Simulation summary

- zinc cadmium sulfide ZnCd4S5 in No. 82: Stillinger-Weber (force field) incompressibility 63 GPa
- TiCuGeSi in P4/nmm: PET-OMat-S (machine-learned potential) incompressibility 123 GPa
- La4B2O5 in No. 12: SevenNet-l3i5 (machine-learned potential) incompressibility 108 GPa
- Cu6BiPS8 in F-43m: PET-OMat-S (machine-learned potential) incompressibility 66 GPa
- scandium zirconium oxide Sc3ZrO in No. 8: MACE-MPA-0 (machine-learned potential) incompressibility 89 GPa
- Al4In4As5Sb3 in No. 8: PET-OMAD-S (machine-learned potential) incompressibility 53 GPa
- strontium calcium zinc oxide SrCa2ZnO4 in No. 63: GGA-PBEsol incompressibility 106 GPa
- lutetium carbide Lu4C3 in No. 220: GGA-PBEsol incompressibility 104 GPa